DFT results

## Al₂Ni₂Si in P3m1
a calculation of the electrons' pair interaction (RPA screening on LDA's bands) results
screened Coulomb repulsion μ: 0.15